r²SCAN+rVV10 gives CuRbO in #62 a density of 4.12 g/cm³, an energy above competing phases of 12 meV/atom and a cohesive energy of 3.66 eV/atom.